Computed values

AgCuGa₂O₄ (P6̄m2, no. 187)
functional: r²SCAN
remark: or more
m_h* along the heaviest direction: 50 m0